Computed values

Task: estimate the r2SCAN+rVV10 result for Cs3CoSe3 (P-1).
Answer: cell volume per atom 36 A^3/atom